compound  symmetry  system  method  remark  atomic p spin population ρ_p (PAW sphere) [electrons]
α-aluminum(III) oxide  R-3c, no. 167  nitrogen–gallium defect pair (NO–GaAl), charge +2, spin 1/2, about C1 symmetry, nucleus: O with 1 N at 1.44 Å and 3 Al at 1.87 to 2.15 Å, 1.44 Å from the atom with the most spin  hybrid DFT (HSE06)  -  0.044
hexagonal gallium mononitride  -  nitrogen–germanium defect pair (N_i–Ge_Ga), charge +1, spin 1/2, about C1 symmetry, nucleus: N with 4 Ga at 1.93 to 1.96 Å, 2.82 Å from the atom with the most spin  hybrid DFT (HSE06)  -  0.025
rutile germanium(IV) oxide  P4_2/mnm, no. 136  silicon–aluminum defect pair (SiGe–AlGe), charge 0, spin 1/2, about Cs symmetry, nucleus: O with 2 Ge at 1.85 to 1.87 Å and 1 Al at 1.91 Å, 2.7 Å from the atom with the most spin, mean of 2 alike  hybrid DFT (HSE06)  -  0.023
hafnium(IV) oxide (HfO2)  Pca2_1, no. 29  titanium–nitrogen defect pair (TiHf–NO), charge 0, spin 1/2, on the O site with 3 Hf at a mean 2.10 Å, about C1 symmetry, nucleus: O with 3 Hf at 2.11 to 2.21 Å and 1 Ti at 2.28 Å, 2.68 Å from the atom with the most spin  hybrid DFT (HSE06)  this charge is never the stable one; the electron may be partly the host's own  0.030
B1 magnesium monoxide  -  scandium–boron defect pair (ScMg–BMg), charge +1, spin 1/2, about Cs symmetry, nucleus: O with 1 B at 1.53 Å and 5 Mg at 2.09 to 2.40 Å, 1.53 Å from the atom with the most spin, mean of 2 alike  hybrid DFT (HSE06)  -  0.020
ordered Hf0.5Zr0.5O2  Pc, no. 7  vacancy–magnesium defect pair (VO–MgHf), polar orthorhombic phase, Hf and Zr in alternate (001) planes, charge +1, spin 1/2, on the O site with 2 Hf and 1 Zr at a mean 2.11 Å, about C1 symmetry, nucleus: O with 1 Mg at 2.06 Å, 2 Zr at 2.10 to 2.23 Å and 1 Hf at 2.21 Å, 2.84 Å from the atom with the most spin  hybrid DFT (HSE06)  this charge is never the stable one  0.018
cubic yttrium sesquioxide  Ia-3, no. 206  zirconium–hafnium defect pair (ZrY–HfY), charge +1, spin 1/2, on the Y site with 6 O at a mean 2.28 Å and the Y site with 6 O at a mean 2.28 Å, about C1 symmetry, nucleus: O with 1 Zr at 2.26 Å and 3 Y at 2.28 to 2.36 Å, 2.26 Å from the atom with the most spin  hybrid DFT (HSE06)  -  0.005
wurtzite aluminium nitride  P6_3mc, no. 186  zirconium–boron defect pair (ZrAl–BAl), charge -1, spin 1, about Cs symmetry, nucleus: N with 4 Al at 1.87 to 1.91 Å, 3.74 Å from the atom with the most spin, mean of 2 alike  hybrid DFT (HSE06)  sensitive to the k-mesh  0.017
boron nitride (BN)  F-43m, no. 216  vacancy–silicon defect pair (VB–SiB), charge -1, spin 1/2, about Cs symmetry, nucleus: N with 3 B at 1.47 to 1.48 Å, 2.8 Å from the atom with the most spin, mean of 2 alike  hybrid DFT (HSE06)  -  0.028
β-Si3N4  P63/m  C on N's site next to Si on N's site, charge -1, spin 1/2, on the N site with 3 Si at a mean 1.73 Å and the N site with 3 Si at a mean 1.73 Å, about C1 symmetry, nucleus: N with 3 Si at 1.71 to 1.75 Å, 1.75 Å from the atom with the most spin  hybrid DFT (HSE06)  this charge is never the stable one  0.025
bixbyite diindium trioxide  -  oxygen–tin defect pair (O_i–Sn_In), charge 0, spin 1/2, on the In site with 6 O at a mean 2.19 Å, about C1 symmetry, nucleus: O with 1 Sn at 2.08 Å, 2 In at 2.09 to 2.16 Å and 1 O at 2.14 Å, 2.14 Å from the atom with the most spin  hybrid DFT (HSE06)  this charge is never the stable one  0.312
hafnon (hafnium(IV) silicate)  -  titanium–phosphorus defect pair (TiHf–PSi), charge -1, spin 1, about Cs symmetry, nucleus: O with 1 Si at 1.60 Å, 1 Hf at 2.12 Å and 1 Ti at 2.13 Å, 2.13 Å from the atom with the most spin  hybrid DFT (HSE06)  -  -0.001